First-principles data

Task: estimate the hybrid DFT (HSE06) result for CsAgCl2 in P4/nmm.
Answer: calculated minimum direct band gap 4.12 eV

Task: estimate the hybrid DFT (HSE06) result for Rb2ScSbSe4 in P2/m.
Answer: calculated minimum direct band gap 1.95 eV

Task: estimate the hybrid DFT (HSE06) result for RbNa(NO3)2 in P-6m2.
Answer: calculated minimum direct band gap 4.47 eV

Q: What does r²SCAN+rVV10 give for MnSbO$_4$ in P-1?
A: The calculated minimum direct band gap is 0.90 eV.